{"compound": "a Ge dangling bond (backed by three Ge) near the interface of nitrided GeO2 on Ge(001)", "system": "0.9 Å into the Ge from interface 2, total charge 0, reaction: Ge• + H2 → Ge-H + H", "method": "LC-ωPBE", "remark": "one path at one site in one model; the released atom ends up bonded, not free; not checked against measurements", "ΔE‡ (forward) [eV]": 1.47, "reverse energy barrier [eV]": 0.78, "energy change of the reaction (products minus reactants) [eV]": 0.69}
{"compound": "AlN(101̄0) with all outermost Al and N atoms singly capped by F and H respectively", "system": "etch step *NH + HBr(g) → Br (on 1 Al) + *NH-H (HBr splitting its H-Br bond), in-plane cell area of 0.93 nm²", "method": "transition-state theory on HSE06-D3(BJ)//r2SCAN+rVV10", "remark": "not checked against measurements", "log10 of the reaction rate per free site in s⁻¹ from the gas phase at 1 Torr and 25 °C": -29.1, "log10 of the reaction rate per free site in s⁻¹ from the gas phase at 1 Torr and 250 °C": -15.7, "log10 of the reaction rate per free site in s⁻¹ from the gas phase at 1 Torr and 600 °C": -8.5, "log₁₀ of the surface reaction rate constant k (s⁻¹) from the adsorbed state at 25 °C": -26.9, "log₁₀ of the surface reaction rate constant k (s⁻¹) from the adsorbed state at 250 °C": -10.5, "log₁₀ of the surface reaction rate constant k (s⁻¹) from the adsorbed state at 600 °C": -1.8}
{"compound": "TiCl₄", "space_group": "P2₁/c, #14", "method": "rev-vdW-DF2", "remark": "not checked against measurements; has imaginary modes", "harmonic formation enthalpy at 298 K relative to solid Ti and gaseous Cl₂ at 1 bar [eV/atom]": -1.729}
{"compound": "clean amorphous InGaZnO₄ surface", "system": "intact adsorbed CO2, adsorption density 0.86 nm⁻²", "method": "r2SCAN on r2SCAN+rVV10 geometries", "remark": "one small patch, and a learned potential made the glass; a bond of the surface opens", "ΔE_vac (adsorbate-covered minus adsorbate-free surface) [eV]": 0.17}
{"compound": "gas-phase reaction IrCl(CO)2 → IrCl(CO) + CO", "method": "a collision-limit estimate on CCSD(T)//PBE0-D3(BJ)", "remark": "not checked against measurements; spin-orbit coupling is treated only roughly", "common logarithm of an upper bound on the high-pressure-limit rate constant in s⁻¹ at 200 °C": -10.7, "common logarithm of an upper bound on the high-pressure-limit rate constant in s⁻¹ at 300 °C": -5.8, "common logarithm of an upper bound on the high-pressure-limit rate constant in s⁻¹ at 400 °C": -2.3}
{"compound": "gaseous RhS2", "system": "name: rhodium disulfide", "method": "PBE0-D3(BJ)//ωB97X-D3(BJ)", "remark": "the doublet is spin-contaminated, so the true gap may differ much; a ground state's spin is unsure; a species has a lower, rearranged form", "E_elec(S = 1/2) − E_elec(S = 3/2) [eV]": 0.04}
{"compound": "Mo((CH3)3CN)2(N(CH3)2)2 adsorbed on Mo/Si-terminated tetragonal MoSi2(110)", "method": "optB88-vdW//rev-vdW-DF2", "remark": "the same calculation in rev-vdW-DF2 missed its lab check", "adsorption energy E_ads (negative = bound) [eV]": -3.28, "ΔE_form (ref. Mo(s), CH₄(g), NH₃(g), H₂(g)) [eV]": 6.85}
{"compound": "Al₃Lu", "space_group": "Pm3̄m, #221", "system": "lutetium vacancy", "method": "GGA-PBEsol", "remark": "the same calculation in r2SCAN missed its lab check on diffusion in compounds; a lower path may exist", "migration energy barrier [eV]": 3.61, "Q (formation plus migration), stoichiometric crystal at 300 °C [eV]": 4.96}
{"compound": "the reaction CH3N(CH2)CH3* → CH3N(CH)CH3* + H* on Co(0001)", "method": "optB88-vdW//rev-vdW-DF2", "remark": "the same calculation in rev-vdW-DF2 missed its lab check", "activation energy (E_a) relative to the adsorbed reactant state [eV]": 0.61}
{"compound": "zincblende Si₀.₅Ge₀.₅", "system": "substitutional boron on the silicon site, atomically ordered alloy, global-minimum geometry for each charge state q", "method": "HSE06 hybrid DFT", "remark": "the same atoms are lower as another defect; not checked against measurements", "Ω_rel for q = -1 with E_F at the valence-band maximum [Å3]": -17.6, "relaxation volume in charge state -1 with the Fermi level at the conduction band minimum [Å3]": -14.8, "strain derivative of the defect formation energy, dE_f/dε, for biaxial tension in the (001) plane, q = -1, E_F at the VBM [meV/%]": 121, "linear coefficient of E_f(ε) for uniaxial stress in the [110] direction, ε > 0 in tension, charge state -1, ε_F at the VBM [meV/%]": 58}
{"compound": "In-Ga-Zn oxide (amorphous, 10:1:1 metal atomic ratio)", "system": "In atom (bonded to 4 O; to 5 O without the defect; 3.94 Å from the defect) at an O vacancy holding one H (charge -1; as H on metal; the missing O was bonded to 3 In; nearest metals In at 2.1 Å, In at 2.1 Å, In at 3.1 Å, In at 3.6 Å and Ga at 3.7 Å)", "method": "r2SCAN meta-GGA", "remark": "not checked against measurements; a learned potential made the glass; it may ionize in a larger cell; metals trap two of the electrons, and in HSE06 such forms are almost never as stable as charge +1; includes a lasting rearrangement of the glass; without the cell's charged background, about 0.2 eV higher per unit of positive charge; with the core hole its sign may differ", "In 1s binding energy shift without final-state effects, relative to the In average in the defect-free film [eV]": 0.49, "initial-state In 1s core-level binding energy shift relative to the same atom in the defect-free structure [eV]": 0.05}
{"compound": "non-crystalline Ga₂O₃", "system": "Ga atom (neighbours O at 1.84, 1.89, 1.93, 2.03 and 2.07 Å; nearest metal Ga at 2.91 Å; 5.22 Å from the defect) at an O vacancy (charge +1; the missing O was bonded to 3 Ga; nearest metals Ga at 1.9 Å, Ga at 2.2 Å, Ga at 2.6 Å, Ga at 2.7 Å and Ga at 2.9 Å)", "method": "LAK on r2SCAN geometries", "remark": "not checked against measurements; a learned potential made the glass; the isotropic part lacks core polarization; this form is never the stable one in HSE06", "⁶⁹Ga Fermi-contact hyperfine constant [MHz]": 45.6, "⁶⁹Ga hyperfine tensor principal component with the smallest absolute value [MHz]": 44.5, "⁶⁹Ga hyperfine coupling A_yy (intermediate-magnitude principal value) [MHz]": 44.7, "gallium-69 principal hyperfine parameter A of largest magnitude [MHz]": 47.8}
{"compound": "chlorinated (1̄11)-oriented slab of monoclinic HfO₂ with 9.2 × 10¹⁴ chlorine atoms per cm²", "system": "reaction Hf* + 4 Cl* + 2 H2(g) → Hf vacancy + HfH2Cl2(g) + 2 HCl(g) at a top Hf atom (originally bonded to 4 O and 3 Cl), cell area 1.31 nm²", "method": "ωB97M-V//r2SCAN+rVV10", "remark": "r2SCAN+rVV10 missed its lab check on which materials etch; includes the strain of a crowded layer; may include a rearrangement of the surface", "overall reaction energy per removed atom [eV]": 5.69}
{"compound": "anatase TiO2 with 1 Al for Ti and 1 Sb for Ti in 16 formula units", "system": "lowest arrangement found, stress-free, space group Pmm2", "method": "r2SCAN+rVV10", "remark": "not checked against measurements", "⟨Ti–X⟩ bond length [Å]": 1.944, "d_min of Ti bonds [Å]": 1.886, "effective coordination number (ECoN) of Ti": 5.9, "largest titanium shift from the ideal position [Å]": 0.09, "⟨Al–X⟩ bond length [Å]": 1.910, "d_min of Al bonds [Å]": 1.900}
{"compound": "Ba-doped m-HfO₂ (P21/c), 3.12 cat% Ba, with 1.56% compensating O vacancies", "system": "epitaxially strained to the (001) plane of the polar phase at 0% biaxial strain, in its own lowest-energy orientation, single Hf₃₁BaO₆₃ SQS", "method": "r2SCAN+rVV10", "Ba effective coordination number": 5.8, "mean interatomic distance from Ba to its bonded neighbors [Å]": 2.544, "Hf effective coordination number": 6.6, "mean interatomic distance from Hf to its bonded neighbors [Å]": 2.123, "O effective coordination number": 3.3, "mean interatomic distance from O to its bonded neighbors [Å]": 2.124}
{"compound": "an adatom of Cr on free-standing monolayer 2H-WSe2", "method": "rev-vdW-DF2", "remark": "such values missed their lab check", "(0/1+) charge transition level above the VBM [eV]": 0.67, "(0/1+) charge transition level below the CBM [eV]": 0.93, "(+1/0) charge transition level relative to the vacuum level [eV]": -4.65}